According to r2SCAN+rVV10, pyridine adsorbed on NH2/NH3-terminated AlN(0001), with NH2 on 3/4 and NH3 on 1/4 of the topmost Al atoms (A = 1.00 nm² per cell) (remark: the polar slab has an unscreened field) has a minimum N(molecule)–H(surface) distance of 2.64 Å and a net Bader charge on the adsorbed molecule of 0.01 e.
According to r2SCAN+rVV10, tetrakis(dimethylamido)hafnium adsorbed on a full inhibitor layer of butylamine (bound by BuNH2 → C4H11N*; 1.7 per nm²) on amorphous Si3N4 with 4.3 NH2 and 4.3 NH per nm² (1.16 nm² cell) (remark: one patch of a glass that a learned potential made; the reference layer relaxed to a lower form; the slab has a lower form) has a minimum N(molecule)–H(surface) distance of 2.31 Å, a minimum Hf(molecule)–N(surface) distance of 2.61 Å, a height of the precursor Hf atom above the topmost heavy atom of the undisturbed layer of -2.2 Å and a net Bader charge on the adsorbed molecule of -0.06 e.
According to r2SCAN+rVV10, tetrakis(dimethylamido)hafnium adsorbed on a full inhibitor layer of butyl(dimethylamino)dimethylsilane (bound by SiMe2(nBu)(NMe2) + H* → SiC6H15* + C2H7N; 2.1 per nm²), less one molecule per cell, on amorphous SiO2 surface bearing 4.1 OH groups per nm² (A = 1.45 nm² per cell) (remark: one patch of a glass that a learned potential made; the slab has a lower form) has a minimum N(molecule)–H(surface) distance of 1.68 Å, a height of the precursor Hf atom above the topmost heavy atom of the undisturbed layer of -1.2 Å and a net Bader charge on the adsorbed molecule of 0.10 e.